Computed values

Pd (Fm-3m) | DFT (r2SCAN) | bulk resistivity at room temperature 9.6 μΩ·cm [expt.: resistivity = 10.8 μΩ cm (fcc, 273 K)]